First-principles data

Task: estimate the derived from the RPA on the spins' coupling (on r²SCAN+U's orbitals) result for VNaK₂OF₅ (space group I4mm) (remark: too small to rank the orders).
Answer: lead of the best antiparallel order over parallel spins by the RPA 0.1 meV per magnetic atom

Q: What does r2SCAN give for Ti₈C₄O₃ (space group C2/m)?
A: The formation energy is -1.72 eV per atom.

Q: What does r2SCAN give for Nb₂Ti₃Ge₃ (space group P6₃/mcm)?
A: The formation energy is -0.64 eV per atom.

Q: What does r2SCAN give for Ca2Ni5Cu12 (space group R-3m)?
A: The largest atomic moment is 0.34 μB, the magnetisation is 0.04 T, the size of the spin polarisation at Fermi level is 3 % and the lead of parallel spins over the best other order is 5 meV per magnetic atom.

Task: estimate the r2SCAN result for Mg2Si5N8 (space group Cc).
Answer: formation energy -1.27 eV per atom

Task: estimate the r2SCAN result for cubic perovskite BaNbO3 (space group Pm-3m).
Answer: net magnetic moment 0.00 μB per atom

Q: What does PBEsol give for NiSr₆ (space group Pnma)?
A: The formation energy is -0.02 eV per atom.

Q: What does r²SCAN+rVV10 give for chlorine pentafluoride (space group Cmc2₁)?
A: The density is 2.70 g/cm³, the energy above competing phases is -203 meV/atom and the cohesive energy is 1.68 eV/atom.

Task: estimate the the RPA on the spins' coupling (on r²SCAN+U's orbitals) result for TiCrLaCaO₆ (space group Pc).
Answer: lead of parallel spins by the RPA -8 meV per magnetic atom

Q: What does r²SCAN+DMFT at 600 K with a fixed double counting, paramagnetic give for FeMnB (space group C2/m)?
A: The paramagnet's gap by DMFT is 0.0 eV, the largest instantaneous local moment along one axis by DMFT is 2.15 μB and the paramagnet's largest lasting local moment along one axis by DMFT is 0.87 μB.

Q: What does r2SCAN give for the (041) surface of BaCu5As3 (space group Cmcm)?
A: The surface energy is 0.76 J/m².

Task: estimate the r2SCAN result for Al₂MgTe₄ (space group I4̄).
Answer: formation energy -0.72 eV per atom

Task: estimate the r2SCAN result for CaAl2Si2-type BaMg2As2 (space group P-3m1).
Answer: net magnetic moment 0.00 μB per atom

Q: What does diffusion Monte Carlo on cohesion (with LDA's fixed nodes) give for AlCaSiH (space group P3m1)?
A: The cohesive energy by diffusion Monte Carlo is 3.53 eV per atom.

Q: What does r²SCAN+U give for orthorhombic gadolinium molybdate?
A: The bulk modulus is 44 GPa.

Task: estimate the r2SCAN result for the (10-12) surface of Mn2Co3Al (space group P-3m1).
Answer: work function 4.61 eV

Task: estimate the PBEsol+DMFT at 300 K with a fixed double counting result for Mn3FeGe4 (space group R3) (double counting: fixed, bands: pbesol, kelvin: 300).
Answer: magnetic ions' share of the states at the poorer edge of the gap by DMFT, taken as 0 if there is no gap or a wide band sets it 0.00 %

Q: What does r2SCAN give for the (011̄2) surface of Ti₂HfC₃ (space group P3̄m1)?
A: The surface energy is 1.76 J/m².

In the lab, MnPd2Ge (Fm-3m) shows a saturation moment per atom of 0.8 μB (L2_1, additional phase present).
Task: estimate the r2SCAN result for L21 MnPd₂Ge.
Answer: net magnetic moment 1.08 μB per atom

Q: What does r²SCAN+rVV10 give for the (102) surface of InFe₂AgTe₄ (space group I4̄2m)?
A: The ionization potential is 4.92 eV.

Q: What does r2SCAN give for the (101̄2) surface of AgBaP (space group P6₃/mmc)?
A: The surface energy is 0.65 J/m².

Q: What does r2SCAN give for Nb₂LaNaO₇ (space group I4̄m2)?
A: The net magnetic moment is 0.00 μB per atom.

Q: What does spin-polarised G₀W₀@HSE06 (with r²SCAN+U's spin-orbit coupling added) give for iron(II) titanate (space group P1̄)?
A: The splitting of the conduction edge between the spins by G0W0 from HSE06 with spin-orbit coupling is 0.00 eV, the band gap by G0W0 from HSE06 with spin-orbit coupling is 2.49 eV and the margin from the conduction edge up to the lowest empty d level by G0W0 from HSE06 with spin-orbit coupling is 0.00 eV.

Task: estimate the AFQMC on cohesion (against r²SCAN) result for In₂CuLiS₄ (space group I4̄).
Answer: correction by AFQMC to the cohesive energy 0.08 eV per atom